Simulation summary

tetragonal silicon disulfide [I-42d, tetragonal]
functional: CAM-B3LYP
calculated max. energy gap near E<sub>F</sub>: 7.190 eV
calculated electronic gap between occupied and empty levels: 7.190 eV

TlKO<sub>2</sub> [R-3m, rhombohedral], cadmium on the thallium site (Cd<sub>Tl</sub>), 1 in 13
functional: r2SCAN+D4
calculated max. energy gap near E<sub>F</sub>: 1.206 eV
calculated electronic gap between occupied and empty levels: 0.000 eV